Calculated properties

formula; space group; method; real part of the relative permittivity at 633 nm; imaginary relative permittivity (2nk) at 633 nm
Ca2MgZn2; Immm; r2SCAN; -14; 6.8
LaRhGa2Al4; P4/mmm; r2SCAN; -1.3; 19
CaMgIr; P-62m; r2SCAN; -4.6; 15
ScPdPtAl; F-43m; r2SCAN; -7.2; 6.2
Ta2Nb5; R-3m; r2SCAN; -1.8; 14
Pd8Pt2Ga; C2/m; r2SCAN; -17; 19
Fe5Al4; I4/mmm; r2SCAN; -2.1; 16
SrPdZn3; Cmcm; r2SCAN; -18; 15
Pd2Au2Zn3; C2/m; r2SCAN; -11; 12
YZr2Ti2; P4/mbm; r2SCAN; 1.0; 28
HfZrAu; I4mm; r2SCAN; 6.8; 22
Rh3GaB; P63/mmc; r2SCAN; -5.0; 27
Fe2Ni5Ga; Fmmm; r2SCAN; -7.0; 25
YMg3Cu3; P63/m; r2SCAN; -16; 17
RhZnGa2; Cmcm; r2SCAN; -2.0; 16
Ac2C2I; C2/c; r2SCAN+rVV10; 4.9; 8.9
Y3Zn2; P4/mmm; r2SCAN; 0.33; 15
Y2Cu3AlGe4; P-4m2; r2SCAN; 3.2; 23
LaRu2In2B; P4/mmm; r2SCAN; 3.3; 14
Pd8Zn; I4/mmm; r2SCAN; -15; 19
YNi2GeP; I4mm; r2SCAN; 2.3; 14
SbAs2; C2/m; r2SCAN+rVV10; 6.0; 29
Au4SnBi2Sb; I4/mmm; r2SCAN+rVV10; -27; 22
PdAgAu6; P4/mmm; r2SCAN; -8.6; 9.5